DFT results

orthorhombic InGa7P2As6 [Cmm2], V_As⁰ defect (site 2 of 3), 32-atom supercell, elemental reference states / HSE06 (remark: doubtful: it includes the strain energy of another functional's geometry) / formation energy 3.10 eV
triclinic In7GaSe6S2 [P1], V_In⁰ defect (site 5 of 7), 32-atom supercell, elemental reference states / r2SCAN+D3(BJ) (remark: doubtful) / formation energy 2.55 eV
orthorhombic AuInTe2 [Pbcn], V_In⁰ defect, 32-atom supercell, elemental reference states / r2SCAN+D3(BJ) (remark: doubtful) / formation energy 2.75 eV
tetragonal Al4AsSb3 [I-42m], V_As⁰ defect, 32-atom supercell, elemental reference states / LDA (remark: doubtful: it includes the strain energy of another functional's geometry) / formation energy 3.91 eV
trigonal PdNiIn2Bi [P3m1], V_Bi⁰ defect, 30-atom supercell, elemental reference states / PBEsol / formation energy 0.75 eV
orthorhombic CsGdMnSe3 [Cmcm], V_Se⁰ defect (next to 1 Mn), 36-atom supercell, elemental reference states / MACE-MPA-0 (machine-learned potential) (remark: not the ground state) / formation energy 3.01 eV
trigonal Zr6SiSb2 [P31m], Si_Sb⁰ defect, 27-atom supercell, elemental reference states / r2SCAN+SOC (remark: doubtful: it includes the strain energy of another functional's geometry) / formation energy 0.16 eV
cubic Hg3ZnS4 [P-43m], V_S⁰ defect, 32-atom supercell, elemental reference states / HSE06 (remark: doubtful: it includes the strain energy of another functional's geometry) / formation energy 1.76 eV
Pt3Sn4 [R-3m], neutral Pt vacancy (next to 1 Pt and 7 Sn), 28-atom cell, Sn-rich / r2SCAN / formation energy 0.69 eV
monoclinic CdHgZn2Se4 [Pm], V_Se⁰ defect (next to 1 Cd, 2 Hg and 1 Zn), 32-atom supercell, elemental reference states / HSE06 (remark: doubtful: it includes the strain energy of another functional's geometry) / formation energy 1.50 eV
tetragonal CuInSn2 [P4/mmm], V_Cu⁰ defect, 32-atom supercell, elemental reference states / r2SCAN+D3(BJ) / formation energy -0.40 eV
tetragonal MgMoPd6 [P4/mmm], V_Pd⁰ defect (next to 2 Mg, 2 Mo and 8 Pd), 32-atom supercell, elemental reference states / PBEsol / formation energy 2.06 eV
monoclinic Sr4SSe3 [P2/c], V_Sr⁰ defect (next to 1 S and 5 Se), 32-atom supercell, elemental reference states / PBEsol / formation energy 7.01 eV
Pt5S2Se6Te2 [Cm], neutral Pt vacancy (next to 2 S, 3 Se and 1 Te), 30-atom cell, from the pure elements / MACE-MPA-0 (machine-learned potential) (remark: doubtful: it includes the strain energy of another functional's geometry) / formation energy 1.91 eV
orthorhombic In2GaBSb4 [Pmm2], Ga_In⁰ defect, 32-atom supercell, elemental reference states / r2SCAN / formation energy -0.13 eV
Sr2Bi3 [Pnna], neutral Sr vacancy (site 2 of 2), 40-atom cell, Bi-rich / MACE-MPA-0 (machine-learned potential) / formation energy 0.80 eV
rhombohedral Y2Ir3Rh [R-3m], V_Ir⁰ defect, 24-atom supercell, elemental reference states / rMS-RPBEl (remark: doubtful: it includes the strain energy of another functional's geometry) / formation energy 2.52 eV
rhombohedral Ta3V3Rh2 [R32], v_Rh⁰ defect, 32-atom supercell, elemental reference states / rev-vdW-DF2 (remark: doubtful: it includes the strain energy of another functional's geometry) / formation energy 4.79 eV
NaTl2AlF6 [Fm-3m], neutral Tl-on-Al antisite, 40-atom cell, from the pure elements / HSE06 / formation energy 8.09 eV
tetragonal Mg2Rh [I4/mmm], V_Rh⁰ defect, 27-atom supercell, Mg-rich conditions / SG4 / formation energy 0.52 eV
trigonal La2H2Cl3I [P3m1], La_i⁰ defect, 32-atom supercell, elemental reference states / PBEsol+D3(BJ) (remark: doubtful: it includes the strain energy of another functional's geometry) / formation energy 1.35 eV
Ta2V3Mo [R-3m], neutral N interstitial, 24-atom cell, from the pure elements / PBEsol / formation energy -0.92 eV
monoclinic UPb2TeO8 [P21/c], V_O⁰ defect (site 2 of 4), 24-atom supercell, elemental reference states / r2SCAN+rVV10 / formation energy 3.29 eV
tetragonal ZrTiPd2Cu2Al2 [P-4m2], Cu_Pd⁰ defect, 32-atom supercell, elemental reference states / PBEsol / formation energy 0.91 eV
tetragonal La10Sn4O3 [I4/mmm], V_La⁰ defect (site 3 of 4), 34-atom supercell, elemental reference states / TM (remark: doubtful: it includes the strain energy of another functional's geometry) / formation energy 2.93 eV
NbCo4Ag [F-43m], neutral O interstitial, 24-atom cell, from the pure elements / HSE06 (remark: doubtful: it includes the strain energy of another functional's geometry) / formation energy -1.03 eV
rhombohedral Ca4MgSe5 [R-3m], O_i⁰ defect, 30-atom supercell, elemental reference states / LDA (remark: doubtful: it includes the strain energy of another functional's geometry) / formation energy -1.89 eV
rhombohedral Te2Se [R3m], V_Te⁰ defect (6-fold site), 48-atom supercell, Te-rich conditions / rVV10 / formation energy 0.72 eV
InGa3Se3S, neutral Ga-on-In antisite in a sheet, 32-atom cell, from the pure elements / PBEsol / formation energy -0.32 eV
RaCoO6At [P312], neutral O vacancy, 27-atom cell, from the pure elements / r2SCAN-L (remark: doubtful: it includes the strain energy of another functional's geometry) / formation energy 1.41 eV
tetragonal Cu2ZnSnS4 [I-4], V_Sn⁰ defect, 32-atom supercell, elemental reference states / r2SCAN / formation energy 3.41 eV
tetragonal Pt8In2P [P4/mmm], In_i⁰ defect, 33-atom supercell, elemental reference states / r2SCAN+SOC / formation energy 2.97 eV